According to r2SCAN+D3(BJ), monoclinic In₈TeS₂Se₅ (space group No. 6) has a hole mass (harmonic mean over directions) of 0.255 m_e.

According to MS1, orthorhombic GaAl₂PSb₂ (space group No. 44) has a hole mass (harmonic mean over directions) of 0.206 m_e.

According to DFT-PBEsol, orthorhombic Bi₄O₄TeS (space group No. 65) (remark: doubtful: the gap is so narrow that the bands may be inverted) has a hole mass (harmonic mean over directions) of 0.466 m_e.

According to SCAN, monoclinic KRbSn₂SO₂ (space group No. 12) has a hole mass (harmonic mean over directions) of 0.181 m_e.

According to r2SCAN+D3(BJ), monoclinic Sb₂Se₃ (antimony triselenide) (space group No. 14) has a hole mass (harmonic mean over directions) of 0.495 m_e.

At the DFT (LDA) level, NaAlSn2O6 (space group R3) (remark: doubtful) shows a hole mass (harmonic mean over directions) of 2.916 m_e.

According to DFT-r2SCAN, KAg3ZrSe4 (space group P-43m) has a hole mass (harmonic mean over directions) of 0.712 m_e, a shear modulus (Hill average) of 3.49 GPa, a Young's modulus (Hill average) of 10.08 GPa, an elastic constant C11 of 48.16 GPa, an elastic constant C12 of 22.73 GPa and an elastic constant C44 of 0.86 GPa.

At the rev-vdW-DF2 level, an isolated sheet of monoclinic HfSSe (space group No. 15) (1L) shows a hole mass (harmonic mean over directions) of 0.217 m_e.

According to r2SCAN+rVV10, tetragonal CsBr₂F (space group No. 123) (remark: doubtful) has a hole mass (harmonic mean over directions) of 1.859 m_e.

According to MS-PBEl, tetragonal Al₂PBi (space group No. 122) has a hole mass (harmonic mean over directions) of 0.256 m_e.

At the DFT-r2SCAN level, orthorhombic AgSbS (space group No. 62) shows a hole mass (harmonic mean over directions) of 0.216 m_e.

At the GLLB-SC level, BZrN2Cl (space group I-4m2) shows a hole mass (harmonic mean over directions) of 1.392 m_e.